Calculated properties

| compound | space group | theory | remark | net moment [μB per atom] |
|---|---|---|---|---|
| HgLa3N | #221 | DFT-r2SCAN | - | 0.0 |
| FePrSi | #129 | DFT-r2SCAN | 4f moments left out | 0.0 |
| lithium calcium aluminum fluoride (LiCAF) | - | PBE0 | - | 0.0 |
| NbNi2Se3 | P21/m | DFT-PBEsol | - | 0.0 |
| HfCuGeAs | P4/nmm | r²SCAN+rVV10 | - | 0.0 |
| CsTl3Bi2 | C2/m | r²SCAN+rVV10 | - | 0.0 |
| FH3KO4P | #14 | DFT-r2SCAN | - | 0.0 |
| Eu2GePd | #38 | r²SCAN+rVV10 | - | 3.5 |